First-principles data

crystal; space group; system; functional; r²SCAN adsorption energy of H [eV]
C4 Nb3 Sc1; Cmmm, no. 65; (2 0 1) facet; DFT (r2SCAN); -0.27